Calculated properties

We ran r2SCAN+rVV10 on anti-Ruddlesden-Popper Ca4Sb2O (I4/mmm) and found that its shear elastic modulus is 38 GPa and its elastic modulus is 92.7 GPa. Experiment gives MnF2 (rutile, P42/mnm) a shear modulus of 30.8 GPa (298 K, Hill average from single-crystal elastic constants, ultrasonic pulse). We ran r2SCAN+U on orthorhombic manganese difluoride (Pbcn) and found that its shear elastic modulus is 25 GPa and its elastic modulus is 69 GPa. We ran r2SCAN+rVV10 on orthorhombic Nd$_{2}$Zr$_{3}$O$_{8}$Br$_{2}$ (Pbcn) and found that its shear elastic modulus is 43 GPa and its elastic modulus is 109 GPa. When tetragonal MoZnAl$_{2}$ (I4/mmm) is calculated with r2SCAN, the shear elastic modulus is 114 GPa and the elastic modulus is 274 GPa. When spinel zinc manganese oxide is calculated with r2SCAN+U, the shear elastic modulus is 64 GPa and the elastic modulus is 169 GPa. When Zn2Ge2AsP3 (C2) is calculated with r2SCAN, the shear elastic modulus is 52 GPa and the elastic modulus is 129 GPa. We ran r2SCAN+rVV10 on triclinic Ba$_{2}$Te$_{3}$ (P$\bar{1}$) and found that its shear elastic modulus is 10 GPa and its elastic modulus is 27 GPa. We ran r2SCAN on monoclinic Bi$_{2}$(SeO$_{4}$)(TeO$_{3}$)$_{2}$ (C2/c) and found that its shear elastic modulus is 22 GPa and its elastic modulus is 54 GPa.